Simulation summary

| formula | case | method | remark | indium-115 quadrupolar coupling C_Q [MHz] | asymmetry parameter of the nuclear quadrupole interaction |
|---|---|---|---|---|---|
| amorphous InGaZnO4 of low density (4.75 g/cm³) | In atom (bonded to 5 O at 2.05 to 2.31 Å), defect-free, quenched sample 5 | DFT (r2SCAN) | such values missed their lab check, which had only other elements; a learned potential made the glass | -267 | 0.79 |